PET-MAD corrected by r²SCAN, by classical dynamics run on Cu₇Se₄ in P-3m1 (remark: from a line fitted to a curved Arrhenius plot) finished: activation energy for Cu diffusion in the perfect crystal from MD with a DFT-corrected potential = 0.25 eV
PET-MAD corrected by r²SCAN, by classical dynamics run on dicopper sulfide in P6₃22 finished: activation energy for Cu diffusion in the perfect crystal from MD with a DFT-corrected potential = 0.20 eV, logarithm of the copper tracer diffusion coefficient D* (or its upper limit) in the pristine crystal at 600 K = -5.04 log₁₀ of cm²/s